First-principles data

Q: What does ωB97M-V/C-PCM//B3LYP-D4 give for the Si–N bond-breaking reaction between OH⁻ and a cluster mimicking silicon nitride (SiF<sub>3</sub>-N(SiH<sub>3</sub>)<sub>2</sub>) under aqueous conditions (associative pathway, 4 additional explicit waters, etchant concentration 1 mol/L) (remark: this method missed its lab check; a structure keeps a stray imaginary mode)?
A: The ΔG of the first intermediate (adduct) vs. separated reactants at 25 °C is -0.6 kJ mol⁻¹.

Q: What does ωB97M-V/C-PCM//B3LYP-D4 give for the breaking of the Si-O bond in a cluster model of SiO<sub>2</sub>, SiF<sub>3</sub>-OSiH<sub>3</sub>, on reaction with F⁻ in the aqueous phase (associative pathway, 6 additional explicit waters, etchant concentration 1 mol/L) (remark: this method missed its lab check)?
A: The ΔG of the first intermediate (adduct) vs. separated reactants at 25 °C is -33.3 kJ mol⁻¹, the G(TS2) − ΣG(isolated reactants) for the Si–O bond-forming step at 25 °C is -14.2 kJ mol⁻¹, the free energy of intermediate 2 (an adduct) with respect to the isolated reactants at 25 °C is -39.5 kJ mol⁻¹, the G(INT3, adduct) − G(separated reactants) at 25 °C is -12.7 kJ mol⁻¹, the free energy of the adduct INT4 relative to the isolated reactants at 25 °C is -19.3 kJ mol⁻¹ and the Gibbs energy at 25 °C of the fifth transition state, in which the silicon–oxygen bond breaks, measured from the separate reactants is -9.8 kJ mol⁻¹.